DFT results

zinc-blende GaP, zirconium dopant on a gallium site, 1×10²⁰ cm⁻³ of defects in the +1 charge state, neglecting phonon-carrier scattering by HSE06 (partly with r2SCAN force constants) + T-matrix and Boltzmann transport (remark: the same calculation in r2SCAN missed its lab check on dopants that give free carriers; the defect's scattering is probably a little low; from a small supercell, whose images affect the defect strongly) → κ$_{L}$ reduction at room temperature 65 %, increase in thermal resistivity at room temperature 16 m K/kW
wurtzite AlN (#186), titanium dopant on an aluminum site, charge state 0, 1 unpaired electron, defect density 1e20 cm⁻³, isotropic average by r2SCAN + T-matrix and Boltzmann transport (remark: this method missed its lab check; leaves out scattering by the defect's spin or reorientation) → κ$_{L}$ reduction at room temperature 52 %, increase in thermal resistivity at room temperature 3.2 m K/kW
3C-SiC (#216), vanadium dopant on a silicon site, 1×10²⁰ cm⁻³ of defects in the +1 charge state, neglecting phonon-carrier scattering by PBEsol (partly with r2SCAN force constants) + T-matrix and Boltzmann transport (remark: the same calculation in r2SCAN missed its lab check on dopants that give free carriers; the defect's scattering is probably a little low; may not be converged in the phonon mesh; from a small supercell, whose images affect the defect strongly) → κ$_{L}$ reduction at room temperature 45 %, increase in thermal resistivity at room temperature 1.7 m K/kW
GaInZnO$_{4}$ (#160), tungsten dopant on a gallium site, ordered cell, q = +3, no phonon-electron scattering, n$_{def}$ = 1e20 cm⁻³, isotropic average by HSE06 (partly with r2SCAN force constants) + T-matrix and Boltzmann transport (remark: the same calculation in r2SCAN missed its lab check on dopants that give free carriers; the defect's scattering is probably a little low; the real, disordered material conducts heat much less well; probably a little high, from the phonon mesh) → κ$_{L}$ reduction at room temperature 30 %, increase in thermal resistivity at room temperature 17 m K/kW
zinc-blende GaSb, boron dopant on a gallium site, neutral point defects, number density 1·10²⁰ cm⁻³ by r2SCAN + T-matrix and Boltzmann transport (remark: this method missed its lab check) → κ$_{L}$ reduction at room temperature 29 %, increase in thermal resistivity at room temperature 11 m K/kW
diamond cubic Si (#227), substitutional iridium atom, neutral charge state, 1 unpaired electron, defect concentration 1 × 10²⁰ cm⁻³ by r2SCAN + T-matrix and Boltzmann transport (remark: this method missed its lab check; leaves out scattering by the defect's spin or reorientation; rough, as its electronic state depends on the k-points) → κ$_{L}$ reduction at room temperature 72 %, increase in thermal resistivity at room temperature 15 m K/kW
β-Si$_{3}$N$_{4}$, phosphorus dopant on a silicon site, q = -1, P relaxed into a vacancy–P_i-like complex, phonon–electron scattering omitted, n$_{def}$ = 1 × 10^20 cm^-3, directional avg. by r2SCAN + T-matrix and Boltzmann transport (remark: this method missed its lab check on dopants that give free carriers; the defect's scattering is probably a little low; this method makes the pure crystal's conductivity far too high; a defect's relative effect may be much too large) → κ$_{L}$ reduction at room temperature 44 %
zinc-blende GeSi (#216), calcium dopant on a germanium site, 1×10²⁰ cm⁻³ of off-center calcium in the -2 charge state, ordered host model, no scattering by free electrons or holes by HSE06 (partly with r2SCAN force constants) + T-matrix and Boltzmann transport (remark: the same calculation in r2SCAN missed its lab check on dopants that give free carriers; from a small supercell, whose images affect the defect strongly; the real, disordered material conducts heat much less well) → κ$_{L}$ reduction at room temperature 76 %, increase in thermal resistivity at room temperature 23 m K/kW
AlSb (F-43m), In on Al's site, neutral, 1e20 defects/cm³ by HSE06 (partly with r2SCAN force constants) + T-matrix and Boltzmann transport (remark: the same calculation in r2SCAN missed its lab check) → κ$_{L}$ reduction at room temperature 50 %, increase in thermal resistivity at room temperature 15 m K/kW
zinc-blende BP (F-43m), N on P's site, neutral, 1e20 defects/cm³ by PBEsol (partly with r2SCAN force constants) + T-matrix and Boltzmann transport (remark: the same calculation in r2SCAN missed its lab check) → κ$_{L}$ reduction at room temperature 25 %, increase in thermal resistivity at room temperature 0.68 m K/kW
zinc-blende InP (F-43m), O on P's site, neutral, 1 unpaired electron, 1e20 defects/cm³ by r2SCAN + T-matrix and Boltzmann transport (remark: this method missed its lab check; leaves out scattering by the defect's spin or reorientation) → κ$_{L}$ reduction at room temperature 35 %, increase in thermal resistivity at room temperature 8.3 m K/kW
α-Al2O3 (R-3c), Mo on Al's site, charge +3, no free-carrier scattering, 1e20 defects/cm³, averaged over directions by HSE06 (partly with r2SCAN force constants) + T-matrix and Boltzmann transport (remark: the same calculation in r2SCAN missed its lab check on dopants that give free carriers; the defect's scattering is probably a little low; may not be converged in the phonon mesh) → κ$_{L}$ reduction at room temperature 33 %, increase in thermal resistivity at room temperature 13 m K/kW